Calculated properties

1. Th3P4 [I-43d, No. 220], Si-for-P substitution, 1 out of 16: DFT-PBEsol substitution energy 2.00 eV
2. B20 CoSi [P213], Nb substituting for Co, 1 in 16: r2SCAN+rVV10 substitution energy 2.71 eV
3. C15 Ir2Pu, W-for-Pu substitution, 1 out of 8: DFT (LDA) (remark: doubtful: it includes the strain energy of another functional's geometry) substitution energy 3.38 eV
4. inverse spinel In2MgO4 [Imma, No. 74], Ag-for-Mg substitution, 1 out of 4: MACE-MPA-0 (machine-learned potential) substitution energy 5.86 eV
5. IrGe4 [P3121, No. 152], Ag-for-Ir substitution, 1 out of 6: AM05 (remark: doubtful: it includes the strain energy of another functional's geometry) substitution energy 2.28 eV
6. La2MoO6 [I41/acd], Pt substituting for Mo, 1 in 4: r2SCAN+rVV10 (remark: doubtful: it includes the strain energy of another functional's geometry) substitution energy 9.77 eV
7. HfTi7C2N2 [Pmm2], P substituting for C (site 2 of 2), 1 in 8: r2SCAN-L (remark: doubtful: it includes the strain energy of another functional's geometry) substitution energy 0.66 eV
8. V3B2 [P4/mbm], Er substituting for V (12-fold site), 1 in 18: DFT-r2SCAN (remark: doubtful: it includes the strain energy of another functional's geometry) substitution energy 4.09 eV
9. NH4At [P-43m], P substituting for N, 1 in 8: r2SCAN+rVV10 substitution energy 2.19 eV
10. TaVCSi [P-3m1, No. 164], O-for-C substitution (next to 6 V), 1 out of 8: DFT-HSE06 substitution energy -1.24 eV
11. GaSc5N6 [Pmmm, No. 47], C-for-N substitution (site 2 of 4), 1 out of 24: MACE-MPA-0 (machine-learned potential) substitution energy 2.93 eV
12. LiCaGaN2 [P21/c], P substituting for N (site 2 of 2), 1 in 16: WC (remark: doubtful: it includes the strain energy of another functional's geometry) substitution energy 1.91 eV